First-principles data

formula	symmetry	functional	magnetic moment [μB/atom]
Zr5Pb3O	P63/mcm	r²SCAN	0.0